Calculated properties

Q: What does r²SCAN+rVV10 shifted to the HSE06 gap give for PuCa$_2$Cs$_3$Cl$_9$ [P$\bar{3}$m1, #164]?
A: The ordinary refractive index at 589 nm is 1.70 and the refractive index along the c axis at 589 nm is 1.77.

Q: What does r²SCAN+rVV10 shifted to the HSE06 gap give for C$_8$H$_{14}$O$_8$ [P$\bar{1}$, #2]?
A: The refractive index at 589 nm in a direction 51° from the b axis is 1.54, the index of refraction at 11° to the a-axis for a wavelength of 589 nm is 1.56 and the refractive index at 589 nm at 40° to the c axis is 1.63.